Calculated properties

Q: What does HSE06-D3//r2SCAN+rVV10 give for HfCl4 on Si(100)-(2×1) with each dimer atom capped by a single Br (coverage 0.85 per nm², intact) (remark: not checked against measurements)?
A: The adsorption energy, negative when adsorption is favourable is -0.49 eV.

Task: estimate the ωB97M-V//r2SCAN+rVV10 result for HexSH adsorbed on amorphous SiO2 with 2.1 OSiMe3 and 2.1 OH per nm² (coverage 0.69 per nm², intact) (remark: not checked against measurements; one small patch, and a learned potential made the glass; the surface is metastable, as it has a lower form).
Answer: adsorption energy, negative when adsorption is favourable -0.82 eV

Task: estimate the optB88-vdW//rev-vdW-DF2 result for Al(N(CH3)2)2Cl/Al3Ta(110) (Al-terminated) (remark: the same calculation in rev-vdW-DF2 missed its lab check).
Answer: surface binding energy of the adsorbate, Eb (negative if bound) -3.13 eV and formation energy relative to Al(s), CH4(g), NH3(g), HCl(g) and H2(g) -1.27 eV

Q: What does RPBE//rev-vdW-DF2 give for CH3NH2 adsorbed on the Ru (10-15) facet (remark: the same calculation in rev-vdW-DF2 missed its lab check)?
A: The surface binding energy of the adsorbate, Eb (negative if bound) is -0.87 eV and the formation energy relative to CH4(g), NH3(g) and H2(g) is 0.29 eV.